First-principles data

crystal	symmetry	theory	Debye temperature from elastic constants [K]
NbO₈TaY₂	P2	DFT-PBEsol	479.1
AuCuZr	P6̄m2	DFT-PBEsol	282.4
Co₄Cu₃HgS₈	R3̄m	PET-OMat-S (machine-learned potential)	307.5
YbPdIr	Imma	SevenNet-l3i5 (machine-learned potential)	228.8
Br₃ClMgRb₂	Immm	DFT-PBEsol	167.7
Al₅Co₂Cu₂Ir	C2/m	DFT-PBEsol	470.2
Sc4BiTe3	Cmmm	DFT-r2SCAN	265.3
CsK2InBr4	I4/mmm	DFT-PBEsol	136.9
Au₄Pd₃	Immm	DFT-r2SCAN	211.6
Ba₄In₂Se₅Te₃	P1	PET-OMAD-S (machine-learned potential)	156.8
Hf2InN	R3m	DFT-PBEsol	360.6
Sc₃SeSi	P2₁/m	DFT-PBEsol	393.6